First-principles data

ωB97M-V//r2SCAN+rVV10 with a CCSD(T) cluster correction predicts that the etch step H(g) → H (on its neighbour O), with none of the surface's bonds parted, though O-Si is stretched to 2.3 Å (the first reaction of H• near the Si-O back bond of (*O)2(*S)SiF; S in place of one of the site's O neighbours) on α-cristobalite SiO2(101) with 4.9 single silanols per nm² (1.63 nm² cell) (remark: not checked against measurements) has an adsorption energy before reaction (negative if bound) of 0.03 eV.